Ba6Pd2As in C2/m | r2SCAN+rVV10 | C11: 17.3 GPa | C12: 8.0 GPa | C13: 9.9 GPa | C22: 29.1 GPa | C23: 6.8 GPa | C33: 23.0 GPa
orthorhombic Sc-Cu-Zn compound ScCuZn in No. 38 | r2SCAN | C44: 52.5 GPa | C55: 48.9 GPa | C66: 53.0 GPa